DFT results

According to r2SCAN+rVV10, non-crystalline (La₂O₃)₀.₄₄₉(HfO₂)₀.₅₅₁ (remark: a learned potential made the glass) has a material density of 7.289 g cm⁻³, a modulus of elasticity in tension of 95.4 GPa, an average cation coordination of 6.44, an average bond distance of 2.339 angstrom and a formation energy relative to the pure elements of -3.74 eV/atom.
According to r2SCAN+rVV10, non-crystalline Ge₃₁As₃₁S₃₈ (at.%) (remark: a learned potential made the glass) has a material density of 3.844 g cm⁻³, a modulus of elasticity in tension of 31.3 GPa, a mean coordination number (MCN) of 2.91, an average bond distance of 2.366 angstrom and a formation energy relative to the pure elements of -0.0951 eV/atom.
According to r2SCAN+rVV10, amorphous Sb54Ge12Te34 (remark: a learned potential made the glass) has a material density of 5.976 g cm⁻³, a modulus of elasticity in tension of 26.9 GPa, a mean coordination number (MCN) of 2.94, an average bond distance of 2.847 angstrom and a formation energy relative to the pure elements of 0.0782 eV/atom.
According to r2SCAN with HSE06's shift, non-crystalline Ge₁₇Te₆₇S₁₆ (at.%) (remark: a learned potential made the glass) has an optical constant n at 1550 nm of 4.117.
At the r2SCAN meta-GGA level, a-Co₆₇Fe₁₅B₁₈ (at.%) (remark: a learned potential made the glass) shows a material density of 8.227 g cm⁻³, a mean coordination number (MCN) of 12.3, an average bond distance of 2.432 angstrom and a formation energy relative to the pure elements of 0.0220 eV/atom.
At the r2SCAN+rVV10 level, non-crystalline (Al₂O₃)₀.₂₅(HfO₂)₀.₄₅(SrO)₀.₃ (remark: a learned potential made the glass) shows a material density of 5.883 g cm⁻³, a modulus of elasticity in tension of 107 GPa, an average cation coordination of 5.62, an average bond distance of 2.157 angstrom and a formation energy relative to the pure elements of -3.45 eV/atom.
According to r2SCAN with HSE06's shift, non-crystalline Si₁₈As₁₉Te₁₈Se₄₅ (at.%) (remark: a learned potential made the glass) has an optical constant n at 1550 nm of 2.675.
According to r2SCAN with HSE06's shift, non-crystalline (Lu₂O₃)₀.₃₃₃(HfO₂)₀.₄₁₃(ZrO₂)₀.₂₅₃ (remark: a learned potential made the glass) has a calculated optical band gap Eg from the Tauc plot of 5.35 eV and an optical constant n at 633 nm of 2.064.